DFT results

YIn2N3 [P-3m1, #164]; PET-MAD-S 1.6 (machine-learned potential); softest optical mode frequency at q = 0 (negative if unstable) 103.6 1/cm
ordered Mg0.2Cd0.8Te [Imm2, #44]; MACE-MPA-0 (machine-learned potential); softest optical mode frequency at q = 0 (negative if unstable) 27.42 1/cm
Zn7SeTe6 [R-3m, #166]; PET-OMAD-S (machine-learned potential); softest optical mode frequency at q = 0 (negative if unstable) -48.73 1/cm
wurtzite GaP [P63mc]; PBEsol; softest optical mode frequency at q = 0 (negative if unstable) 73.86 1/cm